DFT results

- Cs2Cd2I5Br in I4/mmm: DFT-r2SCAN (remark: doubtful: the cell and its end members may not have kept one structure) energy relative to the composition-weighted average of CsCdBr3 and CsCdI3 in their Pm-3m forms 6.344 meV per atom